{"formula": "rhombohedral KSn4P3O12", "sg": "R3c, no. 161", "xc": "LAK", "remark": "doubtful: the result may have an error that comes from the set-up or the analysis", "CBM effective mass [m₀]": 1.30}
{"formula": "rhombohedral GeSb2Se2Te2", "sg": "R3m, no. 160", "xc": "rev-vdW-DF2", "CBM effective mass [m₀]": 0.14}
{"formula": "tetragonal BaCa4", "sg": "I4/m, no. 87", "xc": "DFT-PBEsol", "remark": "doubtful: the average over energy may be far from the value at the Fermi level itself, and can even change the other way", "density of states N(E) averaged over approximately E_F ± 0.4 eV [states/eV per atom]": 1.339}
{"formula": "triclinic SiO2", "sg": "P1, no. 1", "xc": "DFT-PBEsol", "⟨ε_∞⟩": 2.060, "direction-averaged n(0)": 1.435, "expt.": "SiO2 (quartz, P3121): refractive index 1.55 (visible range); SiO2 (α-quartz, P3121): electronic permittivity 2.4"}
{"formula": "monoclinic LiAg2", "sg": "P2/m, no. 10", "xc": "DFT-PBEsol", "separation of the closest pair of atoms [angstrom]": 2.736}
{"formula": "hexagonal TaW2N3 (11-20)", "sg": "P-6m2, no. 187", "case": "4.4 Å thick film", "xc": "rev-vdW-DF2", "remark": "doubtful: it includes the strain energy of another functional's geometry", "surface energy [J/m^2]": 2.68}
{"formula": "Cd2PI", "sg": "P3m1", "case": "neutral P interstitial, 36-atom cell", "xc": "revTPSS", "calculated max. energy gap near E_F [eV]": 0.481, "calculated gap between the highest occupied and lowest unoccupied levels [eV]": 0.000}
{"formula": "orthorhombic TiMoN (100)", "sg": "Imma, no. 74", "case": "8.3 Å thick film", "xc": "DFT-PBEsol", "density of states N(E) averaged over approximately E_F ± 0.2 eV [states/eV per atom]": 0.680}
{"formula": "Bi3SbTe6", "sg": "Pm", "case": "sheet, 1 layer", "xc": "PBE+D3(BJ)", "calculated smallest direct gap [eV]": 1.154}
{"formula": "orthorhombic YAl2N3", "sg": "Cmc21, no. 36", "xc": "DFT-PBEsol", "lattice constant a [angstrom]": 10.13, "b lattice parameter [angstrom]": 5.755, "lattice parameter c [angstrom]": 5.104, "ρ_calc [g cm⁻³]": 4.126, "nearest-neighbor distance averaged over all atoms [angstrom]": 1.950, "separation of the closest pair of atoms [angstrom]": 1.879}
{"formula": "tetragonal CoAl2 (001)", "sg": "I4/mmm, no. 139", "case": "16.6 Å thick film", "xc": "DFT-r2SCAN", "work function Φ [eV]": 2.84}
{"formula": "WMo2Ge4Si2", "sg": "C2/m", "case": "(001) surface, 6.2 Å film", "xc": "DFT-PBEsol", "surface energy [J/m^2]": 1.71}
{"formula": "monoclinic Sn2GeSiO8", "sg": "C2, no. 5", "xc": "DFT-r2SCAN", "mean Ge–neighbor distance (4 nearest neighbors) [angstrom]": 1.755, "mean Sn–neighbor distance (4 nearest neighbors) [angstrom]": 1.949}
{"formula": "rhombohedral Si3C", "sg": "R-3m, no. 166", "case": "neutral Si-site vacancy (next to 4 Si), supercell of 32 atoms, under silicon-rich conditions", "xc": "DFT-PBEsol", "ΔE_f [eV]": -1.23}
{"formula": "hexagonal WSTe", "sg": "P-6m2, no. 187", "case": "N incorporated on the S sublattice, sublattice concentration 1/8", "xc": "SevenNet-l3i5 (machine-learned potential)", "remark": "doubtful: it includes the strain energy of another functional's geometry", "energy of substitution [eV]": 2.55}
{"formula": "orthorhombic ZnSb", "sg": "Pbca, no. 61", "case": "Ga incorporated on the Zn sublattice, x_Ga = 6.25%", "xc": "DFT-r2SCAN", "lattice constant a [angstrom]": 6.223, "b lattice parameter [angstrom]": 7.760, "lattice parameter c [angstrom]": 8.162, "mean dopant–neighbour distance over the 5 closest atoms [angstrom]": 2.798, "change in average atomic volume [%]": 0.738}
{"formula": "trigonal SnPtSe4", "sg": "P-3m1, no. 164", "case": "Sb incorporated on the Sn sublattice, sublattice concentration 1/4", "xc": "rVV10", "lattice constant a [angstrom]": 3.893, "lattice parameter c [angstrom]": 11.09, "mean dopant–neighbour distance over the 6 closest atoms [angstrom]": 2.837, "change in average atomic volume [%]": 0.218}
{"formula": "WC-type TaN (11-20)", "case": "10.2 Å thick film", "xc": "SevenNet-0 (machine-learned potential)", "surface energy [J/m^2]": 1.96}
{"formula": "Y2Bi2Se3Te3", "sg": "P1", "case": "I substituting for Se (site 1 of 3), 1 in 9", "xc": "PBE+D3(BJ)", "calculated max. energy gap near E_F [eV]": 0.668, "calculated gap between the highest occupied and lowest unoccupied levels [eV]": 0.000}
{"formula": "orthorhombic PtCo3", "sg": "Cmmm, no. 65", "xc": "DFT (LDA)", "calculated E_gap [eV]": 0.00}
{"formula": "chalcopyrite CdSnAs2 (110)", "sg": "I-42d, no. 122", "case": "4.3 Å thick film", "xc": "PBE+D3", "IP [eV]": 5.18}
{"formula": "Mg2Ag", "sg": "I4/mmm", "case": "(001) surface, 20.2 Å film", "xc": "r2SCAN+D3(BJ)", "remark": "doubtful: it includes the strain energy of another functional's geometry", "surface energy [J/m^2]": 1.01}
{"formula": "In3Ga5Al2Sb10", "sg": "Pm", "xc": "DFT-r2SCAN", "ρ_calc [g cm⁻³]": 5.297, "nearest-neighbor distance averaged over all atoms [angstrom]": 2.681, "lattice constant a [angstrom]": 7.678, "b lattice parameter [angstrom]": 4.443, "lattice parameter c [angstrom]": 18.23, "cell angle beta (conventional cell) [°]": 98.11}
{"formula": "MgZn2-type CaLi2 (10-10)", "case": "5.3 Å thick film", "xc": "vdW-DF-cx", "calculated E_gap [eV]": 0.00}
{"formula": "monoclinic HfZrSe4 (010)", "sg": "P21/m, no. 11", "case": "4.0 Å thick film", "xc": "DFT-PBE", "surface energy [J/m^2]": 0.25}
{"formula": "rhombohedral WSiC2", "sg": "R3m, no. 160", "case": "Al incorporated on the Si sublattice, sublattice concentration 1/7", "xc": "DFT-PBEsol", "density of states N(E) averaged over approximately E_F ± 0.4 eV [states/eV per atom]": 0.375}
{"formula": "monoclinic W2Mo3", "sg": "C2/m, no. 12", "xc": "PET-OMAD-S (machine-learned potential)", "average volume per atom [Å3/atom]": 15.5}
{"formula": "orthorhombic Nb2CN", "sg": "Imm2, no. 44", "case": "S incorporated on the N sublattice, sublattice concentration 1/8", "xc": "MACE-MPA-0 (machine-learned potential)", "energy of substitution [eV]": 1.07}
{"formula": "trigonal MoSSe", "sg": "P-3m1, no. 164", "case": "N incorporated on the S sublattice, sublattice concentration 1/8", "xc": "PBE+D3(BJ)", "calculated gap between the highest occupied and lowest unoccupied levels [eV]": 0.000}
{"formula": "trigonal Mg6SeS5", "sg": "P31m, no. 157", "xc": "DFT-PBEsol", "⟨ε_∞⟩": 4.226, "direction-averaged n(0)": 2.056, "refractive index difference n_e − n_o": 0.032}
{"formula": "tetragonal TiAu2", "sg": "I4/mmm, no. 139", "case": "Nb incorporated on the Ti sublattice, sublattice concentration 1/9", "xc": "DFT-PBEsol", "energy of substitution [eV]": 1.21}
{"formula": "monoclinic Ga2Al3Sb5", "sg": "Cm, no. 8", "case": "neutral Ga-on-Al antisite defect (site 1 of 3), vs. pure elements, 30 atoms/cell", "xc": "PET-OMAD-S+D3(BJ) (machine-learned potential)", "ΔE_f [eV]": -0.06}